1T-VSe2 / r2SCAN+rVV10 / mean Bader basin volume (V) 9.7 Å³ / mean Bader basin volume (Se) 26.0 Å³
La5IrAg2 in Pbam / DFT (r2SCAN) / mean Bader basin volume (La) 27.1 Å³ / mean Bader basin volume (Ir) 36.1 Å³ / mean Bader basin volume (Ag) 35.3 Å³
yttrium magnesium platinum oxide (Y2MgPtO6) in R3 / DFT (r2SCAN) / mean Bader basin volume (Y) 12.7 Å³ / mean Bader basin volume (Mg) 4.5 Å³ / mean Bader basin volume (Pt) 12.4 Å³ / mean Bader basin volume (O) 12.8 Å³
BaAg2Sn2 intermetallic in C2/m / DFT (r2SCAN) / mean Bader basin volume (Ba) 28.2 Å³ / mean Bader basin volume (Ag) 24.2 Å³ / mean Bader basin volume (Sn) 29.3 Å³